Simulation summary

With LDA, we obtain for a bilayer of WSiGeN4 (N-Si-N-W-N-Ge-N from the bottom) on WSiGeN4 (N-Ge-N-W-N-Si-N from the bottom) in AbBcBbA BaAcAaB stacking (stacking sequence read from the bottom up, capital letters denote anions) (remark: not checked against measurements) an E$_{VBM}$ − E$_{vac}$ (top side) of -5.631 eV and a conduction band edge E$_{c}$ relative to the vacuum level on the upper side of -4.033 eV. With optB86b-vdW, we obtain for the GaS(1L)/Ga$_{2}$Te$_{3}$(1L) stack (polar Ga$_{2}$Te$_{3}$, α-In$_{2}$Se$_{3}$ prototype) (2×2 on √3×√3 R30°, polar layer lattice-matched by strain and polarized toward GaS, contact on its tetrahedral side) (remark: not checked against measurements) an E$_{VBM}$ − E$_{vac}$ (top side) of -4.602 eV and a conduction band edge E$_{c}$ relative to the vacuum level on the upper side of -4.381 eV. Calculations on a parallel bilayer of H-WTe2 on SnS2 in AbC BcB stacking (registry given bottom first, anions in caps, strained to a shared lattice constant a) with rev-vdW-DF2 (remark: not checked against measurements; rough, as the gap is nearly or fully closed) yield an E$_{VBM}$ − E$_{vac}$ (top side) of -4.994 eV and a conduction band edge E$_{c}$ relative to the vacuum level on the upper side of -4.981 eV. With HSE06 on r2SCAN+rVV10 geometries, we obtain for SnS$_{2}$ under PtSSe (S-Pt-Se from the bottom), AbC AcB-stacked bilayer (registry given bottom first, anions in caps, strained to a shared lattice constant a) (remark: not checked against measurements) an energy of the top of the valence band measured from the vacuum level on the upper side, at 0.31 of the distance from Γ to K of -6.000 eV, a VBM weight on layer 1 from the bottom of 14 %, a VBM weight on layer 2 from the bottom of 86 %, a CB edge position (M point) vs. top vacuum level of -4.159 eV, a CBM weight on layer 1 from the bottom of 96 % and a CBM weight on layer 2 from the bottom of 4 %. With HSE06 on r2SCAN+rVV10 geometries, we obtain for an NbOI$_{2}$-type monolayer of TaOClI (Cl above, I below) (structure relaxed starting from a polar configuration) (remark: not checked against measurements; it has no polar well) a valence band maximum relative to the vacuum above (at X) of -6.489 eV and a vacuum-aligned CBM at Y (top-side vacuum reference) of -4.700 eV. With optB86b-vdW, we obtain for a parallel bilayer of CdI2-type ZnBr2 on GaSe in AbbA BcA stacking (registry given bottom first, anions in caps, strained to a shared lattice constant a) (remark: not checked against measurements) an E$_{VBM}$ − E$_{vac}$ (top side) of -5.885 eV and a conduction band edge E$_{c}$ relative to the vacuum level on the upper side of -3.978 eV. With LDA, we obtain for a bilayer of GaSe-type GaInS2 (S-In-Ga-S from the bottom) on PtSe2 in AbC BaaB stacking (registry given bottom first, anions in caps, strained to a shared lattice constant a) (remark: not checked against measurements) an E$_{VBM}$ − E$_{vac}$ (top side) of -5.348 eV and a conduction band edge E$_{c}$ relative to the vacuum level on the upper side of -4.222 eV. With optB86b-vdW, we obtain for a 4-layer stack of GaS in AbbA BaaB AbbA BaaB stacking (sites lettered from the bottom, anions in capitals) (remark: not checked against measurements) an E$_{VBM}$ − E$_{vac}$ (top side) of -5.909 eV and a conduction band edge E$_{c}$ relative to the vacuum level on the upper side of -4.108 eV. Calculations on a bilayer of GaSe-type Ga2SSe (Se-Ga-Ga-S from the bottom) on HfS2 in AbC BccB stacking (registry given bottom first, anions in caps, strained to a shared lattice constant a) with rev-vdW-DF2 (remark: not checked against measurements) yield an E$_{VBM}$ − E$_{vac}$ (top side) of -6.297 eV and a conduction band edge E$_{c}$ relative to the vacuum level on the upper side of -5.518 eV. With rev-vdW-DF2, we obtain for a bilayer of ZrSSe (Se-Zr-S from the bottom) on HfSe2 in AbC BcA stacking (sites lettered from the bottom, anions in capitals, strained to a common lattice) (remark: not checked against measurements) an E$_{VBM}$ − E$_{vac}$ (top side) of -5.614 eV and a conduction band edge E$_{c}$ relative to the vacuum level on the upper side of -5.354 eV. Calculations on the GaSe(1L)/Al$_{2}$Se$_{3}$(1L) stack (polar Al$_{2}$Se$_{3}$, α-In$_{2}$Se$_{3}$ prototype) ((1×1)/(1×1) cell, lattice mismatch taken up by the polar layer, its dipole and fourfold-coordinated side facing GaSe) with rev-vdW-DF2 (remark: not checked against measurements) yield an E$_{VBM}$ − E$_{vac}$ (top side) of -5.021 eV and a conduction band edge E$_{c}$ relative to the vacuum level on the upper side of -4.120 eV. Calculations on SnSe$_{2}$ under SnSSe (S-Sn-Se from the bottom), AbC BaC-stacked bilayer (registry given bottom first, anions in caps, strained to a shared lattice constant a) with HSE06 on r2SCAN+rVV10 geometries (remark: not checked against measurements) yield an E$_{v}$ relative to the top-surface vacuum level (maximum at k = 0.24 × ΓM from Γ) of -6.187 eV, a VBM weight on layer 1 from the bottom of 100 %, a VBM weight on layer 2 from the bottom of 0.00 %, a CB edge position (M point) vs. top vacuum level of -4.975 eV, a CBM weight on layer 1 from the bottom of 28 % and a CBM weight on layer 2 from the bottom of 72 %. With optB86b-vdW, we obtain for a 4-layer GaSe stack in AbbA BccB CbbC AccA stacking order (stacking sequence read from the bottom up, capital letters denote anions) (remark: not checked against measurements) an E$_{VBM}$ − E$_{vac}$ (top side) of -5.386 eV and a conduction band edge E$_{c}$ relative to the vacuum level on the upper side of -4.273 eV. Calculations on a 5-layer stack of H-MoTe2 in AbA CaC AbA BcB CaC stacking (sites lettered from the bottom, anions in capitals) with LDA (remark: not checked against measurements) yield an E$_{VBM}$ − E$_{vac}$ (top side) of -5.074 eV and a conduction band edge E$_{c}$ relative to the vacuum level on the upper side of -4.367 eV. With HSE06 on r2SCAN+rVV10 geometries, we obtain for a bilayer of GaSe-type Ga2SeTe (Se-Ga-Ga-Te from the bottom) on SnSe2 in AbC BccB stacking (registry given bottom first, anions in caps, strained to a shared lattice constant a) (remark: not checked against measurements) an E$_{VBM}$(Γ) − E$_{vac}$ (top side) of -5.370 eV, a VBM weight on layer 1 from the bottom of 0.00 %, a VBM weight on layer 2 from the bottom of 100 %, a CB edge position (M point) vs. top vacuum level of -4.787 eV, a CBM weight on layer 1 from the bottom of 97 % and a CBM weight on layer 2 from the bottom of 3 %. With rev-vdW-DF2, we obtain for a ZrSSe (S-Zr-Se from the bottom) on ZrSe$_{2}$ bilayer with both layers on AbC sites (registry given bottom first, anions in caps, strained to a shared lattice constant a) (remark: not checked against measurements) an E$_{VBM}$ − E$_{vac}$ (top side) of -5.715 eV and a conduction band edge E$_{c}$ relative to the vacuum level on the upper side of -5.432 eV. Calculations on a bilayer heterojunction with a HfS$_{2}$ top layer and a polar CuInP$_{2}$Se$_{6}$ bottom layer (commensurate √3×√3/1×1 stack, 30° relative rotation, matching strain applied to the polar layer, its dipole moment directed away from HfS$_{2}$, which faces its copper-free side) with HSE06 on r2SCAN+rVV10 geometries (remark: not checked against measurements) yield an E$_{VBM}$ referred to the vacuum level above, at Γ after zone folding into the supercell BZ of -6.250 eV, a VBM weight on layer 1 from the bottom of 100 %, a VBM weight on layer 2 from the bottom of 0.00 %, a CBM energy w.r.t. the top-side vacuum level, at M of the supercell BZ of -4.942 eV, a CBM weight on layer 1 from the bottom of 1 % and a CBM weight on layer 2 from the bottom of 99 %. Calculations on a ZrSSe (S-Zr-Se from the bottom) on SnSe$_{2}$ bilayer in AbC BcA stacking (registry given bottom first, anions in caps, strained to a shared lattice constant a) with optB86b-vdW (remark: not checked against measurements) yield an E$_{VBM}$ − E$_{vac}$ (top side) of -5.954 eV and a conduction band edge E$_{c}$ relative to the vacuum level on the upper side of -5.473 eV. Calculations on a 6-layer stack of BN in Ab Ca Ab Ca Ab Bc stacking (stacking sequence read from the bottom up, capital letters denote anions) with HSE06 on r2SCAN+rVV10 geometries (remark: not checked against measurements) yield an energy of the top of the valence band measured from the vacuum level on the upper side, at 0.95 of the distance from Γ to K of -6.436 eV, a VBM weight on layer 1 from the bottom of 10 %, a VBM weight on layer 2 from the bottom of 56 %, a VBM weight on layer 3 from the bottom of 12 %, a VBM weight on layer 4 from the bottom of 21 % and a VBM weight on layer 5 from the bottom of 2 %. With r²SCAN, we obtain for α-In$_{2}$Se$_{3}$-type AlInSe$_{3}$ QL, atomic order Se-Al-Se-In-Se (bottom first) (polar start, lower cation fourfold and upper cation sixfold coordinated, relaxed) (remark: not checked against measurements; another form is lower than the polar one) an E$_{VBM}$ − E$_{vac}$ (top side) of -6.550 eV and a conduction band edge E$_{c}$ relative to the vacuum level on the upper side of -5.028 eV. Calculations on a bilayer of GaSe-type GaInS2 (S-In-Ga-S from the bottom) on SnS2 in AbC BaaB stacking (sites lettered from the bottom, anions in capitals, strained to a common lattice) with optB86b-vdW (remark: not checked against measurements) yield an E$_{VBM}$ − E$_{vac}$ (top side) of -6.240 eV and a conduction band edge E$_{c}$ relative to the vacuum level on the upper side of -5.097 eV. Calculations on the bilayer of one GaSe-type AlS layer on one polar α-In$_{2}$Se$_{3}$-type Ga$_{2}$S$_{3}$ layer (1×1 on 1×1 supercells, polar layer strained to fit, its dipole pointing away from the GaSe-type AlS on its sixfold side) with HSE06 on r2SCAN+rVV10 geometries (remark: not checked against measurements) yield an energy of the top of the valence band measured from the vacuum level on the upper side, at 0.37 of the distance from Γ to K of -6.699 eV, a VBM weight on layer 1 from the bottom of 6 %, a VBM weight on layer 2 from the bottom of 94 %, a CB edge position (M point) vs. top vacuum level of -4.711 eV, a CBM weight on layer 1 from the bottom of 98 % and a CBM weight on layer 2 from the bottom of 2 %. With HSE06 on r2SCAN+rVV10 geometries, we obtain for a parallel bilayer of H-WTe2 on HfS2 in AbC AbA stacking (registry given bottom first, anions in caps, strained to a shared lattice constant a) (remark: not checked against measurements; rough, as the gap is nearly or fully closed) a valence band edge E$_{v}$(K) relative to the vacuum above the top surface of -5.039 eV, a VBM weight on layer 1 from the bottom of 0.00 %, a VBM weight on layer 2 from the bottom of 100 %, a CB edge position (M point) vs. top vacuum level of -4.912 eV, a CBM weight on layer 1 from the bottom of 99 % and a CBM weight on layer 2 from the bottom of 1 %. Calculations on a SnSSe (S-Sn-Se from the bottom) on SnS$_{2}$ bilayer in AbC BcA stacking (registry given bottom first, anions in caps, strained to a shared lattice constant a) with rev-vdW-DF2 (remark: not checked against measurements) yield an E$_{VBM}$ − E$_{vac}$ (top side) of -6.049 eV and a conduction band edge E$_{c}$ relative to the vacuum level on the upper side of -5.440 eV. With HSE06 on r2SCAN+rVV10 geometries, we obtain for a 6-layer WS$_{2}$ multilayer with the stacking sequence AbA CaC AbA CaC AbA BcB (stacking sequence read from the bottom up, capital letters denote anions) (remark: not checked against measurements) an E$_{VBM}$(Γ) − E$_{vac}$ (top side) of -5.573 eV, a VBM weight on layer 1 from the bottom of 3 %, a VBM weight on layer 2 from the bottom of 14 %, a VBM weight on layer 3 from the bottom of 28 %, a VBM weight on layer 4 from the bottom of 29 % and a VBM weight on layer 5 from the bottom of 21 %. Calculations on a bilayer of WSSe (S-W-Se from the bottom) on WSSe (Se-W-S from the bottom) in AbA BcB stacking (at -2% biaxial strain, sites lettered from the bottom, anions in capitals) with rev-vdW-DF2 with spin-orbit coupling (remark: not checked against measurements) yield an E$_{VBM}$(Γ) − E$_{vac}$ (top side) of -4.878 eV, a VBM weight on layer 1 from the bottom of 47 %, a VBM weight on layer 2 from the bottom of 53 %, a conduction band minimum at 0.53 of the way along Γ–K relative to the top vacuum level of -3.825 eV, a CBM weight on layer 1 from the bottom of 62 % and a CBM weight on layer 2 from the bottom of 38 %. Calculations on a SnSSe (Se-Sn-S from the bottom) on HfSe$_{2}$ bilayer in AbC BcA stacking (registry given bottom first, anions in caps, strained to a shared lattice constant a) with LDA (remark: not checked against measurements) yield an E$_{VBM}$ − E$_{vac}$ (top side) of -5.995 eV and a conduction band edge E$_{c}$ relative to the vacuum level on the upper side of -5.797 eV. Calculations on a bilayer of GaSe-type GaInSe2 (Se-In-Ga-Se from the bottom) on GaSe-type GaInSe2 (Se-Ga-In-Se from the bottom) in AbbA BaaB stacking (stacking sequence read from the bottom up, capital letters denote anions) with rev-vdW-DF2 with spin-orbit coupling (remark: not checked against measurements) yield an energy of the top of the valence band measured from the vacuum level on the upper side, at 0.19 of the distance from Γ to K of -5.665 eV, a VBM weight on layer 1 from the bottom of 50 %, a VBM weight on layer 2 from the bottom of 50 %, a conduction band edge at Γ with respect to the vacuum level above the slab of -4.716 eV, a CBM weight on layer 1 from the bottom of 50 % and a CBM weight on layer 2 from the bottom of 50 %. Calculations on a 6-layer MoS$_{2}$ stack with AbA CaC AbA BcB CaC AbA stacking (stacking sequence read from the bottom up, capital letters denote anions) with rev-vdW-DF2 (remark: not checked against measurements) yield an E$_{VBM}$ − E$_{vac}$ (top side) of -5.621 eV and a conduction band edge E$_{c}$ relative to the vacuum level on the upper side of -4.772 eV. Calculations on ZrS$_{2}$ under PtSSe (S-Pt-Se from the bottom), AbC AcB-stacked bilayer (registry given bottom first, anions in caps, strained to a shared lattice constant a) with rev-vdW-DF2 with spin-orbit coupling (remark: not checked against measurements) yield an energy of the top of the valence band measured from the vacuum level on the upper side, at 0.28 of the distance from Γ to K of -5.511 eV, a VBM weight on layer 1 from the bottom of 18 %, a VBM weight on layer 2 from the bottom of 82 %, a CB edge position (M point) vs. top vacuum level of -4.858 eV, a CBM weight on layer 1 from the bottom of 99 % and a CBM weight on layer 2 from the bottom of 1 %. Calculations on a bilayer of WSiGeN4 (N-Ge-N-W-N-Si-N from the bottom) on MoSi2N4 in AbBcBbA CbBaBbC stacking (registry given bottom first, anions in caps, strained to a shared lattice constant a) with rev-vdW-DF2 with spin-orbit coupling (remark: not checked against measurements) yield an E$_{VBM}$(Γ) − E$_{vac}$ (top side) of -4.954 eV, a VBM weight on layer 1 from the bottom of 96 %, a VBM weight on layer 2 from the bottom of 4 %, a vacuum-aligned CBM at K (top-side vacuum reference) of -3.439 eV, a CBM weight on layer 1 from the bottom of 0.00 % and a CBM weight on layer 2 from the bottom of 100 %. With r2SCAN+rVV10, we obtain for an antiparallel bilayer of H-WTe2 in AbA CbC stacking (stacking sequence read from the bottom up, capital letters denote anions) (remark: not checked against measurements) a valence band edge E$_{v}$(K) relative to the vacuum above the top surface of -4.881 eV, a VBM weight on layer 1 from the bottom of 50 %, a VBM weight on layer 2 from the bottom of 50 %, a vacuum-aligned CBM at K (top-side vacuum reference) of -3.713 eV, a CBM weight on layer 1 from the bottom of 50 % and a CBM weight on layer 2 from the bottom of 50 %.